Computed values

formula & system & method & remark & defect level (+1/0) above EV of 4H-SiC [eV] & defect level (0/-1) above EV of 4H-SiC [eV] \\
\hline
C substituting for Si, plus added H, near the SiO2/4H-SiC(11-20) interface & 4H-SiC side, 0.9 Å from interface no. 1 & r2SCAN meta-GGA & one site in one model; a metastable level in HSE06; its depth differs with its charge; the same calculation in HSE06 missed its lab check & 1.48 & 1.00 \\